Sc2SiTe in I41/amd, temperature: 300 / Boltzmann equation in the hybrid HSE06 (remark: without scattering by electrons; metallic, and in good metals electrons carry most of the heat; the lattice part leaves out scattering by electrons, so may be too high) / mean lattice thermal conductivity in HSE06 at 300 K 10.71 W/(m K) / lattice thermal conductivity in its worst direction at 300 K by the Boltzmann equation in HSE06 6.57 W/(m K) / ratio of the best direction's lattice thermal conductivity to the worst's at 300 K by the Boltzmann equation in HSE06 1.94
MgMnTe$_2$ in I-42d, temperature: 300 / Boltzmann equation in the hybrid HSE06 (remark: without scattering by spins) / mean lattice thermal conductivity in HSE06 at 300 K 12.06 W/(m K) / lattice thermal conductivity in its worst direction at 300 K by the Boltzmann equation in HSE06 11.81 W/(m K) / ratio of the best direction's lattice thermal conductivity to the worst's at 300 K by the Boltzmann equation in HSE06 1.03
CuHg$_2$InS$_4$ in I-42m, temperature: 300 / Boltzmann equation in the hybrid HSE06 / mean lattice thermal conductivity in HSE06 at 300 K 1.96 W/(m K) / lattice thermal conductivity in its worst direction at 300 K by the Boltzmann equation in HSE06 1.55 W/(m K) / ratio of the best direction's lattice thermal conductivity to the worst's at 300 K by the Boltzmann equation in HSE06 1.40 / mean width of the phonons, as a share of their frequency, at 300 K by the Boltzmann equation in HSE06 4.03 % / share of the lattice thermal conductivity that is tunnelling between modes at 300 K by the Boltzmann equation in HSE06 6.69 %
Zn3BeTe4 in I-42m, temperature: 300 / Boltzmann equation in the hybrid HSE06 / mean lattice thermal conductivity in HSE06 at 300 K 14.14 W/(m K) / lattice thermal conductivity in its worst direction at 300 K by the Boltzmann equation in HSE06 13.32 W/(m K) / ratio of the best direction's lattice thermal conductivity to the worst's at 300 K by the Boltzmann equation in HSE06 1.09 / mean width of the phonons, as a share of their frequency, at 300 K by the Boltzmann equation in HSE06 0.66 % / share of the lattice thermal conductivity that is tunnelling between modes at 300 K by the Boltzmann equation in HSE06 0.68 %
Y$_2$CTe in R-3m, temperature: 300 / Boltzmann equation in the hybrid HSE06 (remark: without scattering by electrons; metallic, and in good metals electrons carry most of the heat; the lattice part leaves out scattering by electrons, so may be too high) / mean lattice thermal conductivity in HSE06 at 300 K 5.9 W/(m K) / lattice thermal conductivity in its worst direction at 300 K by the Boltzmann equation in HSE06 5.30 W/(m K) / ratio of the best direction's lattice thermal conductivity to the worst's at 300 K by the Boltzmann equation in HSE06 1.35
Li$_3$NiFe$_4$O$_8$ in P-4m2, temperature: 300 / Boltzmann equation in the hybrid HSE06 (remark: without scattering by spins, k-mesh untested) / mean lattice thermal conductivity in HSE06 at 300 K 4.8 W/(m K) / lattice thermal conductivity in its worst direction at 300 K by the Boltzmann equation in HSE06 4.24 W/(m K) / ratio of the best direction's lattice thermal conductivity to the worst's at 300 K by the Boltzmann equation in HSE06 1.23
Rb$_2$Mn$_3$O$_4$ in Ibam, temperature: 300 / Boltzmann equation in the hybrid HSE06 (remark: without scattering by spins) / mean lattice thermal conductivity in HSE06 at 300 K 1.37 W/(m K) / lattice thermal conductivity in its worst direction at 300 K by the Boltzmann equation in HSE06 0.99 W/(m K) / ratio of the best direction's lattice thermal conductivity to the worst's at 300 K by the Boltzmann equation in HSE06 1.90
arsenopyrite-type FeAsTe, temperature: 300 / Boltzmann equation in the hybrid HSE06 / mean lattice thermal conductivity in HSE06 at 300 K 22.3 W/(m K) / lattice thermal conductivity in its worst direction at 300 K by the Boltzmann equation in HSE06 19.48 W/(m K) / ratio of the best direction's lattice thermal conductivity to the worst's at 300 K by the Boltzmann equation in HSE06 1.28 / mean width of the phonons, as a share of their frequency, at 300 K by the Boltzmann equation in HSE06 0.30 % / share of the lattice thermal conductivity that is tunnelling between modes at 300 K by the Boltzmann equation in HSE06 0.42 %